| compound | space group | theory | remark | mixing enthalpy with respect to P4/nmm TaVGe and P4/nmm WVGe [meV/atom] |
|---|---|---|---|---|
| tantalum tungsten vanadium germanide TaWV2Ge2 | P4mm | DFT-PBEsol | doubtful: the cell and its end members may not have kept one structure | 5.228 |